First-principles data

1. diamond cubic Si, In<sub>Si</sub>-C<sub>i</sub>, overall spin moment 1 μB when the defect charge is 0, 0 μB when it is -1: DFT-HSE06 generalized coordinate change ΔQ, charge states 0/-1 0.98 amu^½ Å, peak atomic displacement for the 0/-1 charge-state pair 0.09 angstrom
2. MgO (Fm-3m), Pt on Mg's site, net spin 2 μB at charge 0 and 1 μB at charge -1: DFT-r2SCAN generalized coordinate change ΔQ, charge states 0/-1 1.97 amu^½ Å, peak atomic displacement for the 0/-1 charge-state pair 0.23 angstrom
3. ordered Hf<sub>0.5</sub>Zr<sub>0.5</sub>O<sub>2</sub> (Pc, No. 7), point defect N<sub>O</sub>, on the O sublattice with 2 Hf and 1 Zr neighbours, average bond length 2.11 Å, total magnetization 1 μB for q = +2 and 0 μB for q = +1, in a metastable structure at q = +2: DD-r2SCAN generalized coordinate change ΔQ, charge states +2/+1 2.96 amu^½ Å, peak atomic displacement for the +2/+1 charge-state pair 0.25 angstrom
4. alpha-Al2O3 (R-3c), La on Al's site next to a vacancy of O, net spin 1 μB at charge +3 and 0 μB at charge +2: HISS generalized coordinate change ΔQ, charge states +3/+2 1.74 amu^½ Å, peak atomic displacement for the +3/+2 charge-state pair 0.18 angstrom
5. m-ZrO<sub>2</sub>, point defect Zr<sub>i</sub>, overall spin moment 0 μB when the defect charge is +2, 1 μB when it is +1: DFT-r2SCAN generalized coordinate change ΔQ, charge states +2/+1 1.97 amu^½ Å, peak atomic displacement for the +2/+1 charge-state pair 0.12 angstrom
6. wurtzite ZnO (P63mc), vacancy of Zn next to interstitial H, net spin 2 μB at charge +1 and 1 μB at charge 0: HISS generalized coordinate change ΔQ, charge states +1/0 3.21 amu^½ Å, peak atomic displacement for the +1/0 charge-state pair 0.22 angstrom
7. monoclinic Ga<sub>2</sub>O<sub>3</sub>, N<sub>O</sub>-V<sub>Ga</sub>, Ga site: 4-fold O coordination, mean distance 1.84 Å, O site: 3-fold Ga coordination, mean distance 1.87 Å, net moment 0 μB (q = +2) and 1 μB (q = +1): HISS (remark: one charge is never the lowest (negative U); the same atoms are lower as another defect; it has rearranged away from the named sites) generalized coordinate change ΔQ, charge states +2/+1 2.90 amu^½ Å, peak atomic displacement for the +2/+1 charge-state pair 0.19 angstrom
8. 4H-SiC, P<sub>Si</sub>-V<sub>C</sub>, at the hexagonal Si site and the quasi-cubic C site, total magnetic moment 0 μB (charge +3) and 1 μB (charge +2), metastable state of charge +2: DD-r2SCAN (remark: the pair isn't bound at some charges) generalized coordinate change ΔQ, charge states +3/+2 1.82 amu^½ Å, peak atomic displacement for the +3/+2 charge-state pair 0.21 angstrom
9. Si_Ga defect near the interface of Si<sub>3</sub>N<sub>4</sub> with the polar faces of Al<sub>0.25</sub>Ga<sub>0.75</sub>N, 1.5 Å deep in Al<sub>0.25</sub>Ga<sub>0.75</sub>N from interface 2, the N-polar (000-1) face of Al<sub>0.25</sub>Ga<sub>0.75</sub>N in contact with Si<sub>3</sub>N<sub>4</sub>, 4-fold N coordinated: DFT-HSE06 (remark: one site in one model; one charge is only metastable; this method missed its lab check; includes rebonding) offset ΔQ of the potential energy minima in the configuration coordinate diagram, +1/-1 5.5 amu^½ Å
10. bixbyite In<sub>2</sub>O<sub>3</sub> (Ia-3, No. 206), point defect F<sub>i</sub>, overall spin moment 2 μB when the defect charge is +1, 1 μB when it is 0: DFT-HSE06 (remark: the same atoms are lower as another defect) generalized coordinate change ΔQ, charge states +1/0 2.98 amu^½ Å, peak atomic displacement for the +1/0 charge-state pair 0.18 angstrom
11. interstitial H in the HfSiO<sub>4</sub>/Si(001) interface region, 0.1 Å into the Si from interface 2, the lower (001) face of Si against HfSiO4, bonded to 1 O at charge +1, bonded to 1 Si at charge -1: DFT-HSE06 (remark: one site in one model; its rebonding leaves an atom further out short of a bond; this method missed its lab check; includes rebonding) offset ΔQ of the potential energy minima in the configuration coordinate diagram, +1/-1 7.8 amu^½ Å
12. zinc-blende CdTe (F-43m, No. 216), point defect Re<sub>Cd</sub>, overall spin moment 1 μB when the defect charge is +2, 0 μB when it is +1: DFT-r2SCAN generalized coordinate change ΔQ, charge states +2/+1 2.65 amu^½ Å, peak atomic displacement for the +2/+1 charge-state pair 0.09 angstrom
13. near-interface V_O in a ZrO<sub>2</sub>/SiO<sub>2</sub>/Si(001) heterostructure, interface 3 (2nd SiO<sub>2</sub>/ZrO<sub>2</sub>) + 2.8 Å into a-ZrO<sub>2</sub>, site with 4 bonded Zr: DFT-HSE06 (remark: one site in one model; the glass itself may hold the carrier; the defect moves or rebonds away from this site; a lower structure may be missing; this method missed its lab check; includes rebonding) offset ΔQ of the potential energy minima in the configuration coordinate diagram, +2/0 14.0 amu^½ Å
14. Ga1 In1 O4 Zn1 (P2/m, No. 10), Hf<sub>In</sub>-F<sub>i</sub>, cation-ordered structure, In site coordinated by 6 O, average distance 2.19 Å, total magnetic moment 0 μB for q = +2 and 1 μB for q = +1: DD-r2SCAN (remark: the same atoms are lower as another defect) generalized coordinate change ΔQ, charge states +2/+1 4.57 amu^½ Å, peak atomic displacement for the +2/+1 charge-state pair 0.46 angstrom
15. Hf1 O2 (Pca2<sub>1</sub>, No. 29), point defect C<sub>O</sub>, O site, CN = 4 (Hf), d<sub>avg</sub> = 2.18 Å, M = 1 μB (q = -1), 0 μB (q = -2): HISS generalized coordinate change ΔQ, charge states -1/-2 3.02 amu^½ Å, peak atomic displacement for the -1/-2 charge-state pair 0.11 angstrom
16. alpha-quartz GeO<sub>2</sub>, point defect Mg<sub>Ge</sub>, net magnetization 0 μB (q = 0), 1 μB (q = -1), metastable geometry for q = -1: DFT-r2SCAN (remark: it has rearranged away from the named sites) generalized coordinate change ΔQ, charge states 0/-1 6.05 amu^½ Å, peak atomic displacement for the 0/-1 charge-state pair 0.78 angstrom
17. C (Fd-3m), Nb on C's site, net spin 0 μB at charge +1 and 1 μB at charge 0: DFT-HSE06 generalized coordinate change ΔQ, charge states +1/0 5.18 amu^½ Å, peak atomic displacement for the +1/0 charge-state pair 0.50 angstrom
18. cassiterite (SnO<sub>2</sub>), point defect Al<sub>Sn</sub>, overall spin moment 2 μB when the defect charge is +1, 1 μB when it is 0: DFT-HSE06 generalized coordinate change ΔQ, charge states +1/0 3.10 amu^½ Å, peak atomic displacement for the +1/0 charge-state pair 0.18 angstrom
19. interstitial O near the interface of SiO2 on Si(110), 3.2 Å into the amorphous SiO2 from interface 1, bonded to 2 Si at charge 0, bonded to 1 H + 1 Si at charge -2: DFT-HSE06 (remark: one site in one model; one charge is only metastable; its rebonding leaves an atom further out short of a bond; the defect moves or rebonds away from this site; not converged with the cell's size; this method missed its lab check; includes rebonding) offset ΔQ of the potential energy minima in the configuration coordinate diagram, -1/-2 3.7 amu^½ Å
20. rutile TiO<sub>2</sub> (P4<sub>2</sub>/mnm, No. 136), point defect Al<sub>Ti</sub>, overall spin moment 1 μB when the defect charge is 0, 0 μB when it is -1: HISS (remark: depends on the cell's size) generalized coordinate change ΔQ, charge states 0/-1 3.41 amu^½ Å, peak atomic displacement for the 0/-1 charge-state pair 0.29 angstrom
21. extra hydrogen atom in an interstitial position near the boundary between HfO<sub>2</sub> (amorphous) and WS<sub>2</sub> (monolayer), monolayer WS<sub>2</sub>, 0.4 Å from interface 2, O CN = 1 at q = +1, Hf CN = 1 at q = -1: HSE06+D3(BJ) (remark: one site in one model; one charge is only metastable; this method missed its lab check; includes rebonding) offset ΔQ of the potential energy minima in the configuration coordinate diagram, +1/0 8.8 amu^½ Å
22. beta-Si<sub>3</sub>N<sub>4</sub>, Al<sub>Si</sub>-Si<sub>N</sub>, N site, CN = 3 (Si), d<sub>avg</sub> = 1.73 Å, M = 1 μB (q = +1), 0 μB (q = 0): DFT-r2SCAN (remark: one charge is never the lowest (negative U); the pair isn't bound at some charges) generalized coordinate change ΔQ, charge states +1/0 1.94 amu^½ Å, peak atomic displacement for the +1/0 charge-state pair 0.28 angstrom
23. bixbyite Y<sub>2</sub>O<sub>3</sub>, point defect Sb<sub>Y</sub>, Y site, CN = 6 (O), d<sub>avg</sub> = 2.28 Å, M = 1 μB (q = -3), 0 μB (q = -4): DFT-HSE06 (remark: it has rearranged away from the named sites; one charge is never the lowest (negative U); the same atoms are lower as another defect) generalized coordinate change ΔQ, charge states -3/-4 3.16 amu^½ Å, peak atomic displacement for the -3/-4 charge-state pair 0.23 angstrom
24. zinc-blende GaAs (F-43m), Cu on Ga's site next to interstitial H, net spin 1 μB at charge 0 and 0 μB at charge -1: DD-r2SCAN generalized coordinate change ΔQ, charge states 0/-1 1.65 amu^½ Å, peak atomic displacement for the 0/-1 charge-state pair 0.06 angstrom